First-principles data

formula, symmetry, case, theory, remark, ΔEf [eV]
ScAg2Zn, P4mm, "neutral Ag-on-Sc antisite, 32-atom cell, from the pure elements", HSE06, doubtful: it includes the strain energy of another functional's geometry, 0.61
K3YCl6, R-3, "neutral Cl interstitial, 30-atom cell, from the pure elements", MS-B86bl, doubtful: it includes the strain energy of another functional's geometry, 1.00
Co2La2Si, "R-3m, rhombohedral", "neutral missing Si atom, relative to the pure elements, supercell of 35 atoms", PBEsol, -, 3.77
Zn4HgS3Te2, "Cm, monoclinic", "neutral missing Zn atom (next to 4 S), relative to the pure elements, supercell of 30 atoms", LDA, doubtful: it includes the strain energy of another functional's geometry, 3.02
Pd6Ca2Ge3, "P31m, trigonal", "neutral missing Pd atom (10-fold site), relative to the pure elements, supercell of 33 atoms", PET-MAD-S 1.6 (machine-learned potential), -, 1.28
PtCo2Ti, "P4/mmm, tetragonal", "neutral missing Pt atom, relative to the pure elements, supercell of 32 atoms", r2SCAN+rVV10, "doubtful: the cells may be in different spin or electronic states, so their differences needn't come from the stated change", 1.21
InSbSeTe2, -, "neutral Te vacancy (next to 3 In) in a sheet, 35-atom cell, from the pure elements", PET-OMat-S (machine-learned potential), -, 0.63
TlAgNa2F6, "R3, rhombohedral", "neutral Tl-on-Ag antisite defect, relative to the pure elements, supercell of 40 atoms", PBEsol, -, -1.58
Mg2ZnBN3, P63/mmc, "neutral N vacancy (5-fold site), 42-atom cell, from the pure elements", r2SCAN, -, 3.52
HfTi4C2N3, C2/m, "neutral N vacancy (next to 1 Hf and 5 Ti), 30-atom cell, from the pure elements", r2SCAN+SOC, doubtful: it includes the strain energy of another functional's geometry, 3.14
HSbS2, P-1, "neutral S vacancy (next to 1 Sb), 32-atom cell, from the pure elements", LDA, doubtful: it includes the strain energy of another functional's geometry, 1.46
AlSc4YN6, "C2/m, monoclinic", "neutral Al-on-Sc antisite defect (site 2 of 2), relative to the pure elements, supercell of 36 atoms", r2SCAN, -, 2.06
LaAl2C2, P-3m1, "neutral C vacancy, 30-atom cell, from the pure elements", r2SCAN, -, 1.97
Ga5InSr3Ba2, "P-6m2, hexagonal", "neutral missing Ga atom (4-fold site), relative to the pure elements, supercell of 33 atoms", HSE06, doubtful: it includes the strain energy of another functional's geometry, 1.41
CaMg6Cu6, P6/mmm, "neutral Ca-on-Mg antisite (14-fold site), 39-atom cell, from the pure elements", BEEF-vdW, doubtful: it includes the strain energy of another functional's geometry, 0.46
SnGe5Te6, Cm, "neutral Te interstitial, 36-atom cell, from the pure elements", PBEsol, -, 2.15
ZnPt2Rh, "Cmmm, orthorhombic", "neutral Zn-on-Pt antisite defect, relative to the pure elements, supercell of 32 atoms", HSE06, doubtful: it includes the strain energy of another functional's geometry, -0.25
Al4Ba7Ge9, "Fmm2, orthorhombic", "neutral missing Ge atom (site 2 of 5), relative to the pure elements, supercell of 40 atoms", r2SCAN, -, 1.68
α-quartz SiO2, P3121, "neutral Cu interstitial, 27-atom cell, O-rich", r2SCAN+D4, doubtful: it includes the strain energy of another functional's geometry, 4.62
Co2TaB4, "Immm, orthorhombic", "neutral O interstitial defect, relative to the pure elements, supercell of 35 atoms", LDA, doubtful: it includes the strain energy of another functional's geometry, 2.33
Zn2Au2Ti, "Cmcm, orthorhombic", "neutral missing Zn atom (14-fold site), relative to the pure elements, supercell of 30 atoms", MACE-MPA-0 (machine-learned potential), doubtful: it relaxed to a cell whose proportions differ from the given one's by over 8%, 0.79
Pb3Zr5Sb, "P6_3/mcm, hexagonal", "neutral missing Zr atom (7-fold site), relative to the pure elements, supercell of 36 atoms", PET-MAD-S 1.6 (machine-learned potential), -, 1.60
Ge3Si3C2, "Pmm2, orthorhombic", "neutral missing Si atom (site 2 of 3), relative to the pure elements, supercell of 32 atoms", BLYP, doubtful: it includes the strain energy of another functional's geometry, -0.47
CaC6, "P6_3/mmc, hexagonal", "neutral Ca interstitial, 42-atom supercell, Ca-rich conditions", PET-OMAD-S (machine-learned potential), "doubtful: the cell, or its vacuum, may be too small for this result", 0.38
NiMoTi4, "P4/mmm, tetragonal", "neutral missing Mo atom, relative to the pure elements, supercell of 24 atoms", N12, doubtful: it includes the strain energy of another functional's geometry, 1.65
Al4CoTi, "Amm2, orthorhombic", "neutral missing Co atom, relative to the pure elements, supercell of 36 atoms", PET-OMat-S (machine-learned potential), -, 1.27
Al3CuZr3Si2, "P31m, trigonal", "neutral Si-on-Al antisite defect, relative to the pure elements, supercell of 54 atoms", HSE06, doubtful: it includes the strain energy of another functional's geometry, 0.69
Al3Pt4MgCa2, "P-4m2, tetragonal", "neutral missing Pt atom (site 3 of 3), relative to the pure elements, supercell of 40 atoms", BEEF-vdW, doubtful: it includes the strain energy of another functional's geometry, 2.78
Sn2Rh2Sr, "P4/nmm, tetragonal", "neutral Rh-on-Sn antisite defect (4-fold site), relative to the pure elements, supercell of 30 atoms", SOGGA, doubtful: it includes the strain energy of another functional's geometry, 1.83
Cu2AgAu4, "Pbam, orthorhombic", "neutral Cu-on-Au antisite defect (11-fold site), relative to the pure elements, supercell of 28 atoms", r2SCAN, -, 0.38
Bi2GaHf6, "P-62m, hexagonal", "neutral missing Bi atom, relative to the pure elements, supercell of 27 atoms", PBEsol, -, 3.54
CoFe3Li4O8, "C2/m, monoclinic", "neutral Li-on-Fe antisite defect (site 2 of 2), relative to the pure elements, supercell of 32 atoms", HSE06, doubtful: it includes the strain energy of another functional's geometry, 1.64